reaction cyclo[C(C(C)(CH2))CCC(CH2)CHCH]* → cyclo[C(CC)CCC(CH2)CHCH]* + CH2* on Ru(10-15)
functional: optB88-vdW//rev-vdW-DF2
remark: not checked against measurements
reaction energy (each species adsorbed separately): 0.42 eV

loss of one H atom from adsorbed BH2I to the Mo(321) surface, leaving BHI* and H*
functional: RPBE//rev-vdW-DF2
remark: not checked against measurements
reaction energy (each species adsorbed separately): 0.05 eV